Simulation summary

O vacancy with added N near the interface of amorphous HfO2 on monolayer WSe2, d_int = 2.0 Å (in a-HfO2, from interface #1)
functional: HSE06+D3(BJ)
remark: one site in one model
integrated spin density in charge state -1: 0.00 Bohr magnetons
shortest bond length of the N atom, to Hf, charge state -1: 2.042 Å
Q(N) from IAO analysis, charge state -1: -0.94 e

SiO2 on strained Si0.5Ge0.5(001), lattice-matched in-plane to Si, Si dangling bond (backed by two Si and one Ge, a centre of the Pb family) with B in place of the Si near the interface, located in Si0.5Ge0.5, interface 1 at a distance of 0.9 Å
functional: hybrid DFT (HSE06)
remark: one site in one model
integrated spin density in charge state -1: 1 Bohr magnetons
shortest bond length of the B atom, to Si, charge state -1: 1.939 Å
Q(B) from IAO analysis, charge state -1: -0.78 e
largest atomic Hirshfeld spin population, on B, charge state -1: 0.45 Bohr magnetons

N dangling bond (backed by three Ga) with S in place of the N near the interface of Al2SiO5 on GaN(0001), interface 2 (Al2SiO5 on N-polar GaN(000-1)), 1.2 Å into the GaN
functional: hybrid DFT (HSE06)
remark: one site in one model
integrated spin density in charge state 0: 0.00 Bohr magnetons
shortest bond length of the S atom, to Ga, charge state 0: 2.227 Å
Q(S) from IAO analysis, charge state 0: -0.14 e

an O vacancy near the interface of amorphous HfO2 on amorphous In2O3, 6.5 Å into the amorphous In2O3 from interface 2, at a site bonded to 4 In
functional: hybrid DFT (HSE06)
remark: one site in one model
integrated spin density in charge state +2: 0.00 Bohr magnetons
smallest In-In interatomic distance across the vacant site (charge state +2): 3.31 Å

oxygen vacancy with incorporated nitrogen near the interface between amorphous HfO2 and the amorphous InGaZn4O7 beneath it, d_int = 0.2 Å (in a-HfO2, from interface #1)
functional: hybrid DFT (HSE06)
remark: one site in one model
integrated spin density in charge state -1: 0.00 Bohr magnetons
shortest bond length of the N atom, to Zn, charge state -1: 1.955 Å
Q(N) from IAO analysis, charge state -1: -1.14 e

an O vacancy with added N near the interface of amorphous HfO2 on amorphous InGa3Zn2O8, 0.2 Å into the amorphous HfO2 from interface 1
functional: hybrid DFT (HSE06)
remark: one site in one model; the passivant doesn't stay bonded at the defect
integrated spin density in charge state +4: 1 Bohr magnetons
shortest bond length of the N atom, to O, charge state +4: 1.138 Å
Q(N) from IAO analysis, charge state +4: 0.19 e
largest atomic Hirshfeld spin population, on N, charge state +4: 0.55 Bohr magnetons

Si vacancy with added 4 H near the interface of SiO2 on the polar faces of 4H-SiC, 3.2 Å into the 4H-SiC from its (0001) silicon-face interface with SiO2 (interface 1)
functional: hybrid DFT (HSE06)
remark: one site in one model
integrated spin density in charge state 0: 0.00 Bohr magnetons

O vacancy in the vicinity of the a-SiO2/a-Al2O3 interface, z = 0.5 Å into a-SiO2 (z = 0 at interface 1), bonding neighbors: 1 Al, 1 Si
functional: hybrid DFT (HSE06)
remark: one site in one model
integrated spin density in charge state +2: 0.00 Bohr magnetons
minimum cross-vacancy Si-Al distance, q = +2: 4.39 Å

H_ad–W_Mo complex, free-standing 2H-phase MoS2 single layer
functional: hybrid DFT (HSE06)
remark: such sites, shapes and spins missed their lab check
M_tot (spin only, q = 0): 1 Bohr magnetons
separation between the W atom and its closest neighbour, S, for q = 0: 2.39 Å
Bader partial charge on the W atom, cell charge 0: 1.50 e
separation between the H atom and its closest neighbour, S, for q = 0: 1.38 Å
perpendicular height of the H atom above the sheet's outermost atomic plane for q = 0: 1.11 Å
Bader partial charge on the H atom, cell charge 0: 0.03 e

Mg_i in amorphous Si2N2O, q = 0, ensemble mean over amorphous models, lowest-energy site in each
functional: DFT (r2SCAN)
remark: a learned potential made the glass; the guest binds to a flaw of the glass in some cells
N↑ − N↓: 0 Bohr magnetons

single Ir atom on freestanding 1T-SnS2 monolayer with one S vacancy in the top S layer, adsorbed from above
functional: r2SCAN+rVV10
N↑ − N↓: 1 Bohr magnetons

2 H added to a Ga vacancy near the interface of a-SiO2 deposited on a-InGaZnO4, d_int = 2.6 Å (in a-InGaZnO4, from interface #1)
functional: hybrid DFT (HSE06)
remark: one site in one model
integrated spin density in charge state +2: 3 Bohr magnetons
largest atomic Hirshfeld spin population, on O, charge state +2: 0.87 Bohr magnetons

an N vacancy near the interface of pseudomorphic Al0.25Ga0.75N on GaN(0001), 4.2 Å into the GaN from interface 1, the Ga face, (0001), of GaN against Al0.25Ga0.75N, at a site bonded to 4 Ga
functional: hybrid DFT (HSE06)
remark: one site in one model
integrated spin density in charge state 0: 1 Bohr magnetons
smallest Ga-Ga interatomic distance across the vacant site (charge state 0): 2.93 Å
largest atomic Hirshfeld spin population, on Ga, charge state 0: 0.15 Bohr magnetons

H_i near the m-HfO2(001)/a-SiO2 interface, z = 0.5 Å into a-SiO2 (z = 0 at interface 2), nearest bonded atoms 1 O at q = +1 and 2 Hf at q = -1
functional: hybrid DFT (HSE06)
remark: one site in one model
integrated spin density in charge state -1: 0.00 Bohr magnetons
shortest bond length of the H atom, to Hf, charge state -1: 1.94 Å
Q(H) from IAO analysis, charge state -1: -0.30 e

Ru on Pd's site in free-standing monolayer PdSe2 (pentagonal)
functional: hybrid DFT (HSE06)
remark: such sites, shapes and spins missed their lab check
M_tot (spin only, q = -1): 1 Bohr magnetons
separation between the Ru atom and its closest neighbour, Se, for q = -1: 2.41 Å
Bader partial charge on the Ru atom, cell charge -1: 0.33 e

oxygen vacancy with incorporated nitrogen near the interface between amorphous Al2O3 and the amorphous InGaZn4O7 beneath it, d_int = 1.0 Å (in a-InGaZn4O7, from interface #1)
functional: hybrid DFT (HSE06)
remark: one site in one model
integrated spin density in charge state +3: 2 Bohr magnetons
shortest bond length of the N atom, to O, charge state +3: 1.225 Å
Q(N) from IAO analysis, charge state +3: -0.14 e
largest atomic Hirshfeld spin population, on N, charge state +3: 1.05 Bohr magnetons